Simulation summary

With r2SCAN, we obtain for monoclinic Al1 Cu2 Pt1 [C2/m] an a-axis lattice constant of 9.074 Å, a cell length b of 2.781 Å and a c-axis lattice parameter of 4.319 Å.

Calculations on hexagonal tungsten sulfoselenide [P-6m2] with r2SCAN+rVV10 yield an a-axis lattice constant of 3.236 Å and a c-axis lattice parameter of 12.83 Å.

Calculations on Zr4C2N [Cmmm] with r2SCAN yield an a-axis lattice constant of 6.668 Å, a cell length b of 9.243 Å, a c-axis lattice parameter of 3.314 Å, a theoretical density of 6.551 g/cm^3, a nearest-neighbor distance averaged over all atoms of 2.290 Å and an average distance between N and its 6 nearest neighbours of 2.281 Å.

With PBEsol, we obtain for magnesium metasilicate post-perovskite [Cmcm] an a-axis lattice constant of 2.693 Å, a cell length b of 9.107 Å and a c-axis lattice parameter of 6.667 Å.